{"formula": "bilayer of GaSe-type GaInS2 (S-Ga-In-S from the bottom) on PtSe2 in AbC CbbC stacking", "case": "registry given bottom first, anions in caps, strained to a shared lattice constant a", "xc": "r2SCAN+rVV10", "remark": "not checked against measurements", "energy relative to AbC AccA stacking [meV per unit cell]": 80.70, "interlayer distance between facing atomic planes [angstrom]": 3.859, "ΔV (top vacuum − bottom vacuum) [mV]": -356.6}
{"formula": "amorphous phase of In-Ga-Zn-O with 1:2:1 cation stoichiometry", "case": "Ga atom (bonded to 4 O; 2.38 Å from the defect) at interstitial H (charge +1; as a hydroxyl; nearest metals Ga at 2.4 Å, Ga at 2.8 Å, Ga at 2.8 Å, Zn at 2.8 Å and Ga at 2.9 Å)", "xc": "r2SCAN meta-GGA", "remark": "not checked against measurements; a learned potential made the glass; includes a lasting rearrangement of the glass; without the cell's charged background, about 0.2 eV higher per unit of positive charge; with the core hole its sign may differ", "initial-state Ga 1s core-level binding energy shift relative to the Ga average in the defect-free film [eV]": 0.09, "initial-state contribution to the Ga 1s binding energy shift, referenced to the same atom with no defect present [eV]": 0.26}
{"formula": "bare AlN(10-10) surface", "case": "Zr atom (in C9H17N2Zr; bonded to 2 N and 5 C, and to 2 N and Al of the surface) of reacted ZrCp(NMe2)3 (split into C9H17N2Zr (on Al and N) and C2H6N (on Al)), θ = 0.59 nm⁻²", "xc": "r2SCAN on r2SCAN+rVV10 geometries", "remark": "other products may be lower", "Bader charge on Zr in the ground state [e]": 2.31}
{"formula": "N on Si's site with added H near the interface of pseudomorphic Si0.75Ge0.25 on Si(001)", "case": "0.3 Å into the Si0.75Ge0.25 from interface 1", "xc": "HSE06 hybrid DFT", "remark": "one site in one model; this method missed its lab check", "isotropic hyperfine coupling constant A_iso of the 29Si nucleus with the most spin density, charge state -1 [MHz]": -376.3}
{"formula": "near-interface N vacancy complexed with 2 F atoms at Al2O3/Al0.25Ga0.75N(0001)", "case": "depth 1.5 Å in the Al0.25Ga0.75N, Ga-polar (0001) face against Al2O3, interface 1", "xc": "HSE06 hybrid DFT", "remark": "one site in one model; one charge is only metastable; includes a wider rearrangement of the stack; the defect moves or rebonds away from this site; this method missed its lab check", "defect transition level (+2/+1) above EV of Al0.25Ga0.75N [eV]": -0.29}
{"formula": "InMe3 adsorbed on bare tetragonal SrTiO3(001), SrO-ended", "case": "not dissociated, surface concentration 0.83E14 cm-2", "xc": "r2SCAN+rVV10", "remark": "the real surface's reconstruction is left out", "net Bader charge of the adsorbate [e]": -0.17, "ΔE_vac on adsorption [eV]": 0.70}
{"formula": "Si–N bond cleavage in the silicon nitride cluster model Si(NHSiH3)2F-NHSiH3 by HF with H3PO4 in aqueous solution", "case": "associative mechanism, 3 additional explicit waters, preformed etchant complex at 1 mol/L", "xc": "LC-ωPBE-D3(BJ)/SMD//B3LYP-D4", "remark": "this method missed its lab check", "ΔG for forming the first intermediate, an adduct, from the separate reactants at 25 °C [kJ/mol]": -10.4, "G(TS2) − G(separated reactants) for H transfer at 25 °C [kJ/mol]": -1.9}
{"formula": "P on Si's site with added H near the interface of nitrided SiO2 on the polar faces of 4H-SiC", "case": "5.8 Å from interface 1 into the 4H-SiC, Si-face (0001) 4H-SiC in contact with nitrided SiO2", "xc": "HISS", "remark": "one site in one model; not checked against measurements", "binding energy of H relative to a free H atom (positive if bound), charge state +1 before and after binding [eV]": -0.36, "binding energy relative to an isolated H atom with the Fermi level at midgap of 4H-SiC (positive = bound) [eV]": -0.02, "hydrogen binding energy referenced to the isolated atom in the n-type limit (Fermi energy at the CBM of 4H-SiC, positive if favorable) [eV]": 1.81}